First-principles data

Si–C bond cleavage in the SiC or SiCO cluster model SiF3-CH2CH2SiH3 by HF in aqueous solution, extra explicit waters: 3, etchant: 1 M, mechanism: associative by ωB97M-V/SMD//B3LYP-D4 (remark: this method missed its lab check; the change with temperature is unreliable) => maximum Gibbs energy rise from the reactants or any minimum to a later transition state at 80 °C 146.5 kJ mol⁻¹, log10 k (Eyring, per bond, k in s⁻¹, 80 °C, 1 M etchant) -8.8
gaseous Cr(C2H4)(CO)4, name: tetracarbonyl(ethylene)chromium by ωB97M-V//ωB97X-D3(BJ) => Cr(3d) character of the hole left by vertical ionisation 69 %, O(2p) character of the hole left by vertical ionisation 15 %, C(2p) character of the hole left by vertical ionisation 12 %, RMS radius of the orbital vacated by vertical ionization 1.5 angstrom
4H-SiC (P6_3mc), P–B complex (P_C–B_C), 4H polytype, charge +1, spin 1/2, on the quasi-cubic site of C and the quasi-cubic site of C, about C1 symmetry, nucleus: C with 4 Si at 1.85 to 1.90 Å, 3.1 Å from the atom with the most spin by DD-PBE0 on HSE06 geometries => carbon-13 contact hyperfine coupling 4.85 MHz, dipolar ¹³C hyperfine coupling constant T (A∥ = a_iso + 2T) 4.18 MHz, integrated spin magnetization in the atom's Voronoi volume 0.036 electrons
reaction Ni(tmeda)Cl* + Al(C2H5)3Cl* → Ni(tmeda)(C2H5)Cl* + Al(C2H5)2Cl* on Al-terminated Ni2Al3(10-11), tmeda: tetramethylethylenediamine by rev-vdW-DF2 (remark: this method puts whole depositions too far uphill; a bond is so stretched that an adsorbate may be little more than its pieces; a pose with a barely broken bond is lower) => surface reaction energy ΔE, each adsorbate in its own cell 0.97 eV
Al(C2H5)3Cl adsorbed on the (100) facet of NiAl with Al as the terminating layer by rev-vdW-DF2 => minimum adsorbate–surface C–Al distance 2.08 angstrom, minimum adsorbate–surface Cl–Al distance 2.44 angstrom, longest Al-C bond length in the adsorbate 2.26 angstrom, adsorbate C–C bond length 1.53 angstrom, intra-adsorbate Al–Cl bond length 2.32 angstrom
lone Ni ad-atom directly on RuO2(110), with no layer in between by rev-vdW-DF2 => dTS(ad–O), shortest, lowest-barrier hop 1.91 angstrom, height above the topmost atom of the clean surface at the saddle point of the lowest-barrier hop 0.90 angstrom, Bader charge at the transition state for the most favourable hop 0.77 e, abs(μ_spin) on the adatom (Hirshfeld, easiest-hop saddle) 1.01 μ_B
adsorbed BCl3 on a hydroxylated α-Al2O3(1-102) slab with 4.1 terminal OH and 4.1 bridging OH per square nanometre, intact molecule, surface coverage 0.82 nm^-2 by r2SCAN+rVV10 (remark: not checked against measurements) => adsorption energy (negative if bound) -1.89 eV
Si-I, Co–In complex (Co_i–In_Si), charge 0, spin 1, about C3v symmetry, nucleus: Si with 4 Si at 2.35 to 2.36 Å, 4.52 Å from the atom with the most spin, mean of 3 alike by HSE06 => integrated spin magnetization in the atom's Voronoi volume 0.005 electrons, Ns↑ − Ns↓ in the atom's PAW sphere 0.001 electrons, p-projected spin magnetization within the atom's PAW sphere 0.002 electrons
Ti5Si3 (P6_3/mcm), Mn5Si3-type crystal, [0001] shear loading on (01-10), cell otherwise free to relax by r2SCAN (remark: this method missed its lab check) => ideal shear strength τ_max (first peak of true stress vs. strain) 18.0 GPa, ideal-strength-to-shear-modulus ratio 0.176
amorphous In-Ga mixed oxide with a molar In-to-Ga ratio of 1:1, In atom (with a share of the trapped electrons; neighbours O at 2.08, 2.11 and 2.27 Å; nearest metal Ga at 2.65 Å; 1.47 Å from the defect) at an O vacancy with one H 3.3 Å away (charge -1; as H on metal; the missing O was bonded to 1 In and 2 Ga; the metals nearest to the vacant site are In at 1.5 Å, Ga at 1.7 Å, Ga at 2.7 Å, Ga at 3.5 Å and In at 3.7 Å) by HSE06 ΔSCF on r2SCAN geometries (remark: not checked against measurements; a learned potential made the glass; metals trap two of the electrons, and in HSE06 such forms are almost never as stable as charge +1; without the cell's charged background, about 0.2 eV higher per unit of positive charge) => core-electron binding energy shift ΔCEBE of In 3d from the In mean in the defect-free film -0.33 eV
baddeleyite-type HfO2, Si–La complex (Si_Hf–La_Hf), lowest formation energy configuration for each q by DD-r2SCAN (remark: not checked against measurements) => lowest principal value of the force dipole tensor at defect charge q = -1, Fermi level at the top of the valence band (positive when it dilates the crystal) 0.4 eV, middle of the three eigenvalues of the elastic dipole P, charge state q = -1, Fermi level pinned at the VBM, P > 0 for expansion 20.9 eV, P1 in the -1 charge state for EF = Ev (elastic dipole principal values ordered P1 ≥ P2 ≥ P3, positive for dilatation of the crystal) 23.4 eV
the reaction AlH(CH3)2* + CuI* → AlH(CH3)2I* + Cu* on Al/Cu-terminated η2-CuAl(001) (axes b < c < a) by harmonic transition-state theory on r2SCAN+rVV10//rev-vdW-DF2 (remark: the same calculation in rev-vdW-DF2 missed its lab check on barriers) => lg(kf/s⁻¹) at 200 °C, site-normalised, unit coverages -1.1, lg(kf/s⁻¹) at 300 °C, site-normalised, unit coverages 1.4, lg(kf/s⁻¹) at 400 °C, site-normalised, unit coverages 3.2, 300 °C reverse rate constant per site at unit coverages, log10(k/s⁻¹) 8.1